Task: estimate the r2SCAN+rVV10//rev-vdW-DF2 result for the reaction AlHCl2* → AlHCl* + Cl* on Mo(110) (remark: the same calculation in rev-vdW-DF2 missed its lab check; no saddle was found on the path).
Answer: energy of the proposed path's top above the adsorbed reactant 0.00 eV and energy of the proposed path's top relative to the gas-phase reactant -2.93 eV

Task: estimate the rev-vdW-DF2 result for the reaction Ru(Me-amd)* → Ru* + Me-amd* on Ru(10-15) (Me-amd: N,N'-dimethylacetamidinate) (remark: this method missed its lab check; no saddle was found on the path).
Answer: energy of the proposed path's top above the adsorbed reactant 0.25 eV